{"compound": "Hf2ZrNiPd3As4", "space_group": "Pm", "method": "DFT-r2SCAN", "average Bader charge of Hf [e]": 1.74, "average Bader charge of Zr [e]": 1.63, "average Bader charge of Ni [e]": -0.09, "average Bader charge of Pd [e]": -0.52, "average Bader charge of As [e]": -0.87}